Calculated properties

Q: What does r²SCAN give for Nb4GaAl (No. 124)?
A: The Nb 4d contribution to N(E_F) in states per eV per Nb atom is 0.75, the Ga 4s contribution to N(E_F) in states per eV per Ga atom is 0.009, the Ga 4p contribution to N(E_F) in states per eV per Ga atom is 0.12 and the Al 3p contribution to N(E_F) in states per eV per Al atom is 0.12.

Q: What does r²SCAN give for NiCu3Au4 (No. 47)?
A: The computed energy band gap is 0.00 eV.

Q: What does r²SCAN give for IrP4 (P21/c)?
A: The spectral position of the reflectivity minimum is 570 nm and the dip reflectivity R_dip is 32 %.

Q: What does r2SCAN+rVV10 give for RbLuZnS3 (No. 63)?
A: The electron effective mass m_n* (density of states) is 0.77 mₑ, the conduction band effective density of states N_c at 300 K is 1.7e+19 per cm³, the energy difference between the first and second conduction bands is 0.34 eV, the hole effective mass is 0.79 mₑ, the density-of-states mass m_d* for holes is 1.4 mₑ and the effective density of states in the valence band at 300 K is 4e+19 per cm³.